Computed values

## non-crystalline SiO₂ with 4.1 surface OH groups per square nanometer, reaction O-[C6H15Si]* + Hf(NMe2)4 → O-Hf(NMe2)3* + [C6H15Si]NMe2 (Hf(NMe2)4 = tetrakis(dimethylamido)hafnium) at a full inhibitor layer of butyl(dimethylamino)dimethylsilane (bound by SiMe2(nBu)(NMe2) + H* → SiC6H15* + C2H7N; 2.1 per nm²), 1.45 nm² supercell
optB88-vdW//r²SCAN+rVV10 results
remark: not checked against measurements; from a constrained structure, not a true saddle; one patch of a glass that a learned potential made; the slab has a lower form; the true top may be higher
E_TS − E(separated reactants): 0.82 eV
transition-state energy relative to the adsorbed state: 1.99 eV

## hydroxylated m-ZrO₂(1̄11), bridging OH coverage 4.5 nm⁻², reaction Ru(tmm)(CO)3 → Ru(tmm)(CO)2* + CO (Ru(tmm)(CO)3 = tricarbonyl(trimethylenemethane)ruthenium) at a full inhibitor layer of butanethiol (bound by BuSH + OH* → C4H9S* + H2O; 3.0 per nm²), less one molecule per cell,, 1.33 nm² supercell
rev-vdW-DF2//r²SCAN+rVV10 results
remark: not checked against measurements; from a constrained structure, not a true saddle; the constraint may raise the top
E_TS − E(separated reactants): 1.22 eV
transition-state energy relative to the adsorbed state: 2.04 eV
E_TS(inhibited) − E_TS(uninhibited), each at its best site: 0.30 eV